First-principles data

HSE06 hybrid DFT run on Ti4MoWAl6 [C2/m], +1.6% uniaxial deformation along [010] finished: density of states within about 0.4 eV of the Fermi level = 0.467 states/eV per atom, energy relative to the unstrained cell = 2.037 meV/atom, uniaxial stress, positive in tension = 2.731 GPa